With r2SCAN+U, we obtain for CuMnWCl<sub>6</sub> (P3, no. 143) a calculated least direct gap of 3.24 eV.

Calculations on cadmium selenide (Cmcm, no. 63) with r2SCAN+rVV10 yield a net magnetic moment of 0.00 μB per atom.